crystal, space group, system, theory, Ta–Ta distance for the most elongated neighbor pair under 14% biaxial strain [Å], Ta–Ta distance for the most elongated neighbor pair under 15% biaxial strain [Å], Ta–Ta distance for the most elongated neighbor pair under 15.2% biaxial strain [Å], Ta–Ta distance for the most elongated neighbor pair under 15.5% biaxial strain [Å], Ta–Ta distance for the most elongated neighbor pair under 15.8% biaxial strain [Å], Ta–Ta distance for the most elongated neighbor pair under 16% biaxial strain [Å]
elemental tantalum, #229, "stretched equally in all directions within (100), thickness unconstrained", DFT-r2SCAN, 3.765, 3.798, 3.807, 3.815, 3.823, 3.831